Computed values

Pb3ZnIr4Ca2 (space group P-4m2) by PET-OMAD-S (machine-learned potential) -> elastic stiffness constant C11 112.4 GPa, elastic stiffness constant C12 86.44 GPa, elastic stiffness constant C13 105.8 GPa, elastic stiffness constant C33 170.5 GPa, elastic stiffness constant C44 -8.32 GPa
Hg2Cd5STe6 (space group Cm), under biaxial strain of -2.4% in the (001) plane by Stillinger-Weber (force field) -> V/N 31.6 A^3/atom
CoZn2Nb (space group P4/mmm) by r²SCAN -> bulk modulus K 166 GPa
Pb2Sn3O8 (space group C2/m), on the lattice of Ca2Sn3O8 by HSE -> computed direct gap E_g,dir 3.341 eV
C13H11Br2N2Sb (space group Cm), under biaxial strain of +1% in the (001) plane by DD-r2SCANH -> computed direct gap E_g,dir 4.289 eV
SbAlBr6 (space group C2/m) by PET-OMat-S+D3(BJ) (machine-learned potential) -> bulk modulus K 8 GPa
C14H10B2Cl4O4 (space group P-1) by r2SCAN+D3(BJ) -> density 1.667 g cm⁻³, average distance from each atom to its closest neighbor 1.248 Å, unit-cell parameter b 8.053 Å, c lattice constant 8.351 Å, average nearest-neighbor distance at the 2-coordinate B site 1.483 Å
Sr3PSb (space group Pmmn) by WC -> median of the energy distribution of optical transitions 2.928 eV
GeHf5N8 (space group F-43m) by HSE06@PBE -> computed direct gap E_g,dir 1.872 eV
Au4Nb (space group I4/mmm) by AM05 -> V/N 16.9 A^3/atom
NiZrGe4 (space group P4/mmm), under biaxial strain of +1% in the (001) plane by GGA-PBEsol -> V/N 17.6 A^3/atom
Mg5La (space group F-43m) by r²SCAN -> computed band-gap energy 0.00 eV
Al9Mn2Sr (space group P6/mmm) by BEEF-vdW -> electronic density of states near the Fermi level (within about 0.4 eV) 0.458 states/eV per atom, near-E_F spin polarization -28.53 %, maximum site-projected spin moment 1.448 μ_B
calcium disilicide (space group P4_332), using the SrSi2 cell parameters by GGA-PBEsol -> wavenumber of the lowest-lying optical phonon at the Brillouin zone centre (negative if imaginary) 50.96 cm⁻¹
Ir2TiGe (space group Fm-3m) by optB88-vdW+SOC -> electronic density of states near the Fermi level (within about 0.2 eV) 1.336 states/eV per atom
PbCd2ZnSe4 (space group P1) by GGA-PBEsol -> E_form -0.49 eV atom⁻¹
Mn2HfTeO8 (space group Cmmm), spins ferromagnetic by mBEEF -> net spin moment 0.51 Bohr magnetons per atom
C6H8As2O4 (space group P2_1/c) by HSE06+D3(BJ) -> V/N 10.9 A^3/atom
RbMnTe2 (space group I-4m2) by SCAN+rVV10 -> net spin moment 1.00 Bohr magnetons per atom
Na2Sb2TeSe3 (space group P1) by PET-OMat-S+D3(BJ) (machine-learned potential) -> wavenumber of the lowest-lying optical phonon at the Brillouin zone centre (negative if imaginary) 43.27 cm⁻¹
Cu2SnBi (space group P-3m1), P-3m1 order with 25% unlike pairs by GGA-PBEsol (remark: doubtful) -> relative energy taking the P-3m1 atomic ordering with 50% unlike-species pairs as zero -1.448 meV per atom
Nb2S3Te, sheet, +1.6% uniaxial strain along a shortest lattice vector by HSE -> computed band-gap energy 0.00 eV
SnSeO5 (space group C2/c) by r²SCAN -> onset energy of strong light absorption (abs. coeff. 10/μm) 4.120 eV, reflectance at 589 nm 9.867 %, RI at 589 nm 1.916, imaginary refractive index (589 nm) 0.000, RI at 193 nm 2.024, imaginary refractive index (193 nm) 0.574
MoTiN2 (space group P4/mmm) by GGA-PBEsol -> V/N 9.6 A^3/atom